First-principles data

Crystal; Symmetry; Case; Method; Remark; Result
Pb5SSe2Te2; Immm; (001) surface, 11.0 Å film; GW (G0W0@r2SCAN); -; computed smallest direct gap 0.689 eV
HfFe6Sn6; P6/mmm, no. 191; (10-11)-oriented surface, film 4.1 angstroms in thickness; DFT (r2SCAN); not the ground state; electron work function 4.57 eV
Rb2AsOF5; I4mm, no. 107; -; DFT (r2SCAN); doubtful; hole effective mass (harmonic mean over directions) 4.003 m0
Sc2HfB6; P6/mmm; neutral Hf-on-Sc antisite, 27-atom cell, from the pure elements; DFT (PBEsol); -; formation enthalpy -0.63 eV